When an Al–N defect pair (AlB–NB) in hexagonal BN (at the measured lattice, charge +1, spin 1/2, about C1 symmetry, nucleus: N with 3 B at 1.42 to 1.45 Å, 2.89 Å from the atom with the most spin) is calculated with r²SCAN on HSE06 geometries (remark: in a test radical the isotropic part was over 25% off the all-electron value), the ¹⁴N Fermi contact hyperfine constant is 1.99 MHz and the axial part b of the ¹⁴N hyperfine interaction (A∥ = a_iso + 2b) is 1.64 MHz.